Formula & Symmetry & Functional & Result \\
\hline
IrRh$_2$Fe$_3$Pt$_2$ & Fmmm & MGGAC & N(E) within ~0.2 eV of E$_F$ 0.480 states/eV per atom; spin polarization near the Fermi level 3.23 %; maximum local spin moment 3.271 μB \\
MoTlO$_4$ & Cmmm & r²SCAN & N(E) within ~0.2 eV of E$_F$ 0.057 states/eV per atom; spin polarization near the Fermi level 90.69 %; G$_{Hill}$ 59.91 GPa; Hill-averaged Young's modulus 161.3 GPa; maximum local spin moment 0.883 μB; VRH Poisson's ratio 0.346 \\